Q: What does r²SCAN give for slip by 1/3[-12-10] on (10-10) in Hf (P63/mmc) (under 3% tensile strain along the plane's normal, counting the work against that constant stress)?
A: The modulus of the Burgers vector for this slip is 3.198 Å.

Q: What does PBEsol on rescaled r2SCAN geometries give for a free-standing 0.68 nm thick (110) film of WSi2 (I4/mmm) (3 atomic layers, with 5.6 H atoms/nm² adsorbed in an ordered layer on the top face) (remark: this method missed its lab check on elements' work functions)?
A: The work function Φ averaged over both faces is 4.82 eV.

Q: What does transition-state theory on r2SCAN+rVV10 give for the reaction O-H* + HfCp(OMe)3 → O-Hf(C5H5)(OMe)2* + MeOH (HfCp(OMe)3 = (cyclopentadienyl)trimethoxohafnium) at a full inhibitor layer of bis(dimethylamino)dimethylsilane (bound by SiMe2(NMe2)2 + H* → SiC4H12N* + C2H7N; 1.7 per nm²) on amorphous HfO2 with 6.7 OH per nm² (1.19 nm² cell, gas at 10 Pa) (remark: not checked against measurements; from a constrained structure, not a true saddle; includes a rearrangement of the surface; one patch of a glass that a learned potential made; the top may be a constrained point on the way into the layer; with estimated vibrations)?
A: The log10 of the net rate per site in s⁻¹ at 150 °C, for this reaction in the absence of competing ones is -7.5, the log10 of the net rate per site in s⁻¹ at 250 °C, for this reaction in the absence of competing ones is -7.6 and the log10 of the net rate per site in s⁻¹ at 350 °C, for this reaction in the absence of competing ones is -7.6.

Task: estimate the binary-encounter-Bethe (BEB) theory on Hartree-Fock orbitals with an ωB97M-V threshold result for gaseous Ta(OEt)3 (name: triethoxotantalum) (remark: not checked against measurements; Hartree-Fock's electronic state may differ from DFT's).
Answer: total electron ionization (EI) cross-section maximum 25.8 Å² and E(σ_max) for electron-impact ionization 77 eV

Q: What does rev-vdW-DF2 give for AlH₂(CH₂CHCH₂) adsorbed on the Al/Ni-terminated NiAl(110) surface (remark: this method missed its lab check)?
A: The chemisorption or physisorption energy (negative if bound) is -2.12 eV and the formation energy relative to Al(s), CH₄(g) and H₂(g) is 1.98 eV.

Q: What does DD-PBE0 give for the F-for-O substitution in amorphous Ga-Zn oxide with 1 Ga to every 1 Zn (O site originally coordinated by two Ga at 1.92 and 1.96 Å and two Zn at 2.00 and 2.21 Å) (remark: a learned potential made the glass; not checked against measurements; one site in one model)?
A: The O-vacancy filling reaction energy vs. ½F₂ (q_empty = 0, q_filled = +1, EF at CBM, favorable below zero) is -4.17 eV and the O-vacancy filling reaction energy vs. ½F₂ (q_empty = +2, q_filled = +1, EF at CBM, favorable below zero) is -6.05 eV.

Q: What does r2SCAN-D4//ωB97X-D3(BJ) give for the gas-phase reaction Hf(CH3O)(MeCp)2(CH3) + Si(NH2)4 → Hf(MeCp)2(CH3)(NH2) + Si(NH2)3(OCH3) (second reactant: a molecular model of an amino group; surface modeled: silicon nitride) (remark: not checked against measurements)?
A: The enthalpy change at 298 K from the separated reactants to the singlet activated complex of step 2 of 2 is 44.3 kJ mol⁻¹.

Task: estimate the r2SCAN + Landauer transport result for the fcc Rh(111)/TaN(111)/fcc Rh(111) junction with 11 atomic layers of Ta-terminated rock-salt TaN (bottom layer first, near-coincidence cell with 4, 3 and 4 surface unit cells, strain no more than 0.1%, twist angles between neighbouring crystals' close-packed directions θ1 = 30°, θ2 = 30°, leads mutually twinned) (remark: this method missed its lab check on sharp joins of pure metals; an idealized interface; it has moments that may be an artifact; a lower structure may exist).
Answer: resistance-area product 1.78 fΩ m², mean electron reflection probability 79.8 % and conductance per area from the Landauer formula 0.4474 ×10¹⁵ S/m²

Task: estimate the RPBE//r2SCAN+rVV10 result for the reaction Hf* + F* + HI(g) → HfI* + HF(g) at a top Hf atom (originally bonded to 6 F) on amorphous HfF₄ model (1.39 nm^2 surface supercell) (remark: not checked against measurements; one site of one small amorphous model).
Answer: reaction energy of the ligand's uptake 0.58 eV

Q: What does HSE06 on r2SCAN geometries give for an In atom (neighbours O at 2.10, 2.16, 2.22, 2.23, 2.24 and 2.27 Å; nearest metal Zn at 3.10 Å; 5.0 Å from the defect) at an O vacancy (charge +1; the missing O was bonded to 2 In, 1 Ga and 1 Zn; nearest metals Ga at 1.9 Å, Zn at 2.0 Å, In at 2.2 Å, In at 2.3 Å and Ga at 3.7 Å) in a-InGaZnO₄ obtained at a quenching rate of 270 K ps⁻¹ (remark: not checked against measurements; a learned potential made the glass; it may ionize in a larger cell; this method's Ga and In couplings were 30 to 70% too small in two measured radicals; the isotropic part lacks core polarization; this form is never the stable one in HSE06)?
A: The ¹¹⁵In isotropic hyperfine coupling constant is 248 MHz, the ¹¹⁵In HFCC (smallest-magnitude principal component) is 244 MHz, the second-strongest principal hyperfine coupling to the indium-115 nucleus is 245 MHz and the ¹¹⁵In hyperfine interaction along the principal axis of strongest coupling is 255 MHz.

Task: estimate the PBEsol on r2SCAN geometries result for Mo-site Al at the energy barrier top for 1/2[11-1] shear on (112) in cubic molybdenum (Im-3m) (remark: not checked against measurements).
Answer: ΔE_seg (site adjacent to the fault plane, nearest position, negative = segregation favored) -0.364 eV

Task: estimate the r2SCAN molecular dynamics result for one impact of a neutral 35 eV Ar atom on F-terminated Si(100)-(2×1) (one F per dimer atom) (incident along the normal, on a line that passes 1.31 Å from Si 2.5 Å below the top and 0.63 Å from Si 3.9 Å below the top, slab at 0 K, depths below the host's highest atom, negative above it) (remark: one trajectory, not a mean).
Answer: projectile's kinetic energy 1 fs into the simulation 35.02 eV, projectile's kinetic energy 6 fs into the simulation 34.94 eV, projectile's kinetic energy 11 fs into the simulation 34.55 eV, projectile's kinetic energy 16.1 fs into the simulation 33.73 eV, projectile's kinetic energy 21.2 fs into the simulation 33.33 eV and projectile's kinetic energy 26.3 fs into the simulation 33.32 eV

Task: estimate the rev-vdW-DF2 result for the reaction Ru(CH3NC(CH3)NCH2)* → Ru* + CH3NC(CH3)NCH2* on Al-terminated RuAl(100).
Answer: breaking Ru-C bond distance at the TS 3.07 Å, transition-state imaginary-mode wavenumber with immobile slab atoms, sign dropped 212 cm⁻¹, net charge on the adsorbate at the saddle point (Bader partitioning) -2.92 e and ΔZPE‡ (forward) -0.04 eV

Task: estimate the rev-vdW-DF2 result for distorted cubic TaN(100), bare, with adsorbed N₂O (coverage 0.65 per nm², reacted: split into N2 (on Ta) and O (on Ta), 1 N-O bond opened) (remark: the same calculation in r2SCAN+rVV10 missed its lab check; the thin slab distorts; the surface is metastable, as it has a lower form; other products may be lower).
Answer: energy of reactive adsorption from the gas phase, negative for exothermic adsorption -5.14 eV

Task: estimate the r2SCAN+rVV10 result for a 5-atom Au cluster on monolayer 1T-HfS2 (lowest form found, unreacted with the surface) (remark: this method missed its lab check; rests on an intact structure that is metastable against reacting with the surface).
Answer: Eb = [n E_adatom/slab − E_cluster/slab − (n − 1) E_slab]/n 1.21 eV and reaction energy for cluster(N) → cluster(N−1) + isolated adatom, all adsorbed 1.71 eV

Task: estimate the one-shot HSE06 on r2SCAN+rVV10 orbitals and geometries result for an unsupported 6-cation-layer (001) slab cleaved from ferroelectric o-Hf₀.₅Zr₀.₅O₂ (Pca21) (polar axis c, Hf and Zr in alternate planes, 1×2 cell, with 2 × (OH⁻ added on the positive face and H⁺ added on the negative face), doped with 1 Ti for Hf per 53 Å² cell, dopants in the outermost cation layer at the polarization's positive face) (remark: not checked against measurements; sensitive to the arrangement of H; the k-mesh can miss a band edge).
Answer: ionization energy I at the face with positive polarization charge 7.54 eV, ionisation energy I of the surface with negative bound charge 6.68 eV, EA (positive polar face) 2.35 eV, electron affinity of the negative polar surface 1.49 eV and calculated Eg (counting any surface states) 5.19 eV

Task: estimate the rev-vdW-DF2 result for the band of the twist of SiH2 bonded to two O (one mode per cell) at the reacting site after the step O-SiH3* + H2O → O-SiH2(OH)* + H2 (earlier: SiH3(NiPr2) binds at O-H and loses NiPr2 as HNiPr2) on α-cristobalite SiO2(101) with 4.9 single silanols per nm² (1.6 nm² cell) (remark: such values missed their lab check in r2SCAN+rVV10; the product may have lower forms).
Answer: harmonic wavenumber 748 cm⁻¹

Task: estimate the LDA result for polar orthorhombic (Pca21) HfO2 with Al on 12.5% of the cation sites and compensating vacancies on 3.12% of the O sites, with the dopants clustered on neighbouring sites (stress-free, Hf28Al4O62 cell, single domain, axis 1 the long one and 3 along the polarization as counted from fluorite) (remark: not checked against measurements).
Answer: second-order elastic constant C11 336 GPa, second-order elastic constant C22 374 GPa, second-order elastic constant C33 374 GPa, second-order elastic constant C23 129 GPa, second-order elastic constant C13 108 GPa and second-order elastic constant C12 139 GPa

Task: estimate the rev-vdW-DF2 result for formation of TiBr₃* and C₂H₆* from Ti(C₂H₅)Br₃* and H* on Al-terminated γ-TiAl(110) (remark: a much lower path may exist).
Answer: breaking Ti-C bond distance at the TS 2.28 Å, C-H bond length in the transition state (forming bond) 1.65 Å, transition-state imaginary-mode wavenumber with immobile slab atoms, sign dropped 523 cm⁻¹, net charge on the adsorbate at the saddle point (Bader partitioning) -1.57 e and ΔZPE‡ (forward) -0.03 eV

Task: estimate the rev-vdW-DF2 result for CH_ad on the Si-terminated (112) facet of tetragonal MoSi₂ in the presence of 7.3 preadsorbed silicon atoms per nm² (cell cross-section 1.24 nm^2) (remark: this method missed its lab check on clean surfaces; the search may have missed a lower arrangement of the layer).
Answer: formation energy referenced to gas-phase CH₄ and H₂ 1.15 eV

Task: estimate the scalar-relativistic r2SCAN result for the selenium–niobium neutral-atom pair in isolation (spin treatment: unrestricted, state: lowest found).
Answer: Nα − Nβ at R = 0.3 Å 1, Nα − Nβ at R = 0.35 Å 1, Nα − Nβ at R = 0.4 Å 1, Nα − Nβ at R = 0.45 Å 3, Nα − Nβ at R = 0.5 Å 1 and Nα − Nβ at R = 0.6 Å 1

Task: estimate the r2SCAN-D4//ωB97X-D3(BJ) result for the removal of one oxygen atom from an isolated IrOF₃ molecule to leave IrF₃ (remark: not checked against measurements).
Answer: BDE(0 K) 4.43 eV

Q: What does r2SCAN-D4//ωB97X-D3(BJ) give for gaseous TeOCl (name: chlorooxotellurium) (remark: not checked against measurements)?
A: The ionisation energy (vertical) is 9.18 eV, the adiabatic ionization potential is 9.18 eV and the EA_v is 1.77 eV.

Q: What does ωB97X-D3(BJ) give for gaseous SbH2(iPr)⁺ (doublet, cation of: dihydrido(isopropyl)antimony)?
A: The charge on the Sb atom from Hirshfeld population analysis (HPA) is 0.65 e, the Hirshfeld charge q per single-atom H ligand on the central Sb is 0.03 e, the isopropyl Hirshfeld charge is 0.30 e, the unpaired spin population on antimony from Hirshfeld analysis is 0.72, the Hirshfeld spin population per terminal H on the central Sb is 0.04 and the Hirshfeld spin population on the isopropyl ligand is 0.21.